First-principles data

[DFT (LDA)] La2Ni2Ga (space group Cmmm), (110) surface, 11.3 Å film (remark: doubtful: it includes the strain energy of another functional's geometry): specific surface energy = 1.3 J/m^2